First-principles data

According to r²SCAN, the (211) face of ScRuZn2 [Fm-3m] has a surface energy of 1.19 J/m2.
At the a fit to the RPA's screening (on r²SCAN's bands) level, Ag3BO3 (silver(I) orthoborate) [R-3c] shows an inverse range of the screening of 1.40 Å⁻¹.
At the HSE06 level, CuIn3Sb2Te2 [P-4m2] shows a calculated band gap of 0.49 eV.
At the Meep, on r²SCAN+rVV10 level, Fe5Al6 [Immm] shows a wire-grid extinction ratio at 365 nm of 26.3 dB and a wire-grid transmittance at 365 nm of 65 %.
According to Meep, on r²SCAN with the gap of HSE06, calcite-type indium(III) borate has an efficiency of a flat lens's zone at 633 nm of 16.6 %.
At the r²SCAN level, ordered ZnTe0.5Se0.5 [R3m] shows a lattice thermal conductivity along a at 300 K by the Boltzmann equation in r2SCAN of 11.39 W/(m K), a lattice thermal conductivity along b at 300 K by the Boltzmann equation in r2SCAN of 11.39 W/(m K), a lattice thermal conductivity along c at 300 K by the Boltzmann equation in r2SCAN of 10.89 W/(m K), a free path beyond which half of the heat is carried at 300 K by the Boltzmann equation in r2SCAN of 98.6 nm, a mean lattice thermal conductivity with one isotope of each element at 300 K by the Boltzmann equation in r2SCAN of 11.72 W/(m K) and a share of the heat-carrying phonons' scattering that is by four-phonon collisions at 300 K by the Boltzmann equation in r2SCAN of 16.0 %.
At the Meep, on r²SCAN level, Nd5Co2O12 [C2/m] shows a wire-grid extinction ratio at 365 nm of 8.8 dB and a wire-grid transmittance at 365 nm of 72 %.
At the r²SCAN level, CrIrO4 [Cmmm] (wavelength: 633, thickness: 10) shows a yellowness b* of -16, a chroma C* of 18, a share of sunlight that a flat surface absorbs of 68 %, a transmittance of daylight through a film 10 nm thick of 76 %, a width of the hyperbolic range of photon energy of 0.00 eV and a contrast of the reflectance between polarisations at 633 nm of 10 points.